Calculated properties

| formula | symmetry | functional | formation energy [eV per atom] | lab value |
|---|---|---|---|---|
| orthorhombic BF6P | Pna2_1, orthorhombic | r²SCAN+rVV10 | -2.76 | - |
| orthorhombic Al6La6O35Re4Sr9 | Immm, orthorhombic | r2SCAN | -3.08 | - |
| orthorhombic vanadium copper silicide (VCuSi) | Pnma, orthorhombic | r2SCAN | -0.32 | - |
| orthorhombic copper zinc oxide (Cu2Zn3O4) | Pca2_1, orthorhombic | r2SCAN | -1.22 | - |
| orthorhombic platinum aluminum niobium oxide (PtAlNbO6) | P2_12_12, orthorhombic | r2SCAN | -2.25 | - |
| tetragonal GeO2 | I4_1/amd, tetragonal | r2SCAN | -1.74 | GeO2 (hexagonal, P3121): formation enthalpy = -132.58 kcal/mol, or -1.9164 eV/atom (298 K, fluorine bomb calorimetry) |
| triclinic C2HfN5Sc | P-1, triclinic | r²SCAN+rVV10 | -1.06 | - |
| tetragonal GeMo2N4 | I-4m2, tetragonal | r2SCAN | -0.29 | - |
| orthorhombic IrMnNiSnV4 | Pmm2, orthorhombic | r2SCAN | -0.23 | - |
| orthorhombic B18C3Tm | Imma, orthorhombic | r2SCAN | -0.27 | - |
| triclinic Ca2GeP4Pt | P1, triclinic | r2SCAN | -0.89 | - |
| BaCl2 | R-3m | r²SCAN+rVV10 | -2.83 | BaCl2 (Pnma): formation enthalpy = -862.7 kJ/mol, or -2.98 eV/atom (298 K) |
| orthorhombic HO2Ti | Pnma, orthorhombic | r²SCAN+U | -2.41 | - |
| hexagonal scandium iron carbide (ScFeC2) | P6_3/mmc, hexagonal | PBEsol | -0.31 | - |
| monoclinic bismuth copper cobalt oxide (Bi2CuCoO6) | P2_1/m, monoclinic | r²SCAN+U+rVV10 | -1.16 | - |
| monoclinic AsS5YZr | P2_1, monoclinic | r²SCAN+rVV10 | -1.45 | - |
| Ga5Ge2 | Cmce | r2SCAN | 0.05 | - |
| monoclinic Cr4O20Si3Ti5 | C2, monoclinic | r²SCAN+U | -2.89 | - |
| trigonal GeN4Si2 | P-3, trigonal | r2SCAN | -0.90 | - |
| ThVN3 | Pm-3m | r2SCAN | -1.39 | - |
| rhombohedral aluminum silicide (AlSi) | R-3m, rhombohedral | r2SCAN | 0.24 | - |
| TaNiB | Pnma | revTPSS | -0.71 | - |
| MnRu3Ge6 | Pcc2 | r2SCAN | -0.20 | - |
| tetragonal manganese cobalt aluminum carbide (Mn2CoAlC) | P4/mmm, tetragonal | r2SCAN | -0.12 | - |